Calculated properties

| compound | symmetry | case | theory | cell volume per atom [Å³/atom] |
|---|---|---|---|---|
| TiAgCuFr2S4 | C222, no. 21 | -1% uniaxial strain along [010] | SCAN+rVV10 | 26.5 |
| NaKAsH | P3m1, no. 156 | - | GGA-PBEsol | 23.8 |
| In4P3Bi | Amm2, no. 38 | - | SOGGA | 27.9 |
| AuAg3O2 | R-3m, no. 166 | - | r²SCAN | 17.8 |
| ordered AlAs0.5Sb0.5 | R3m, no. 160 | - | PET-OMAD-S (machine-learned potential) | 25.9 |
| α-nitrogen (N) | - | at 3 GPa | MACE-MPA-0+D3(BJ) (machine-learned potential) | 17.2 |
| LaCd3Al2 | P6/mmm | - | GGA-PBEsol | 22.0 |
| ordered NiGa0.5Al0.5 | Fm-3m, no. 225 | - | DFT-LDA | 11.4 |